Task: estimate the DFT-PBEsol result for Mg_Al in corundum (alumina) (charge state -1).
Answer: minimum principal value of the onsite force-constant tensor Φii of the magnesium atom 13.4 eV/Å², on-site force constant of Mg along the intermediate principal axis 17.2 eV/Å² and on-site force constant of Mg along the stiffest direction 17.2 eV/Å²

Q: What does DFT (r2SCAN) give for Mg_C in 3C-silicon carbide (No. 216) (charge state +4, Mg relaxed off-center, resembling an interstitial–vacancy pair)?
A: The minimum principal value of the onsite force-constant tensor Φii of the magnesium atom is 8.9 eV/Å², the on-site force constant of Mg along the intermediate principal axis is 17.9 eV/Å² and the on-site force constant of Mg along the stiffest direction is 17.9 eV/Å².

Q: What does hybrid DFT (HSE06) give for Mg on In's site in zinc-blende InAs (F-43m) (charge -1)?
A: The Mg self-force constant (same in all directions) is 6.0 eV/Å².

Q: What does DFT (r2SCAN) give for Mg_Al in zincblende aluminum phosphide (charge state -1)?
A: The Mg self-force constant (same in all directions) is 7.8 eV/Å².

Q: What does DFT-PBEsol give for Mg_Al in aluminum arsenide (charge state -1)?
A: The Mg self-force constant (same in all directions) is 6.9 eV/Å².

Task: estimate the hybrid DFT (HSE06) result for Mg_Al in aluminum antimonide (charge state -1).
Answer: Mg self-force constant (same in all directions) 6.0 eV/Å²

Task: estimate the DFT-PBEsol result for Mg_In in indium gallium zinc oxide (No. 160) (ordered host, defect in charge state +1).
Answer: minimum principal value of the onsite force-constant tensor Φii of the magnesium atom 5.1 eV/Å², on-site force constant of Mg along the intermediate principal axis 12.3 eV/Å² and on-site force constant of Mg along the stiffest direction 12.8 eV/Å²

Q: What does DFT-PBEsol give for Mg on Ge's site in diamond-cubic Ge (Fd-3m) (charge -2) (remark: the host's gap nearly or wholly closes in this functional; sensitive to a small gap between the defect's levels)?
A: The Mg self-force constant (same in all directions) is 7.9 eV/Å².

Q: What does hybrid DFT (HSE06) give for Mg_In in bixbyite indium oxide (No. 206) (+1 charge state, on the C2 indium site)?
A: The minimum principal value of the onsite force-constant tensor Φii of the magnesium atom is 7.4 eV/Å², the on-site force constant of Mg along the intermediate principal axis is 11.3 eV/Å² and the on-site force constant of Mg along the stiffest direction is 12.2 eV/Å².

Q: What does hybrid DFT (HSE06) give for Mg_Ga in corundum-type gallium oxide (charge state -1)?
A: The minimum principal value of the onsite force-constant tensor Φii of the magnesium atom is 11.0 eV/Å², the on-site force constant of Mg along the intermediate principal axis is 13.8 eV/Å² and the on-site force constant of Mg along the stiffest direction is 13.8 eV/Å².

Task: estimate the DFT-PBEsol result for Mg on Ge's site in zinc-blende GeSi (F-43m) (ordered model, charge -2).
Answer: Mg self-force constant (same in all directions) 8.4 eV/Å²

Task: estimate the DFT (r2SCAN) result for Mg_In in indium nitride (charge state -1).
Answer: minimum principal value of the onsite force-constant tensor Φii of the magnesium atom 9.6 eV/Å², on-site force constant of Mg along the intermediate principal axis 10.2 eV/Å² and on-site force constant of Mg along the stiffest direction 10.2 eV/Å²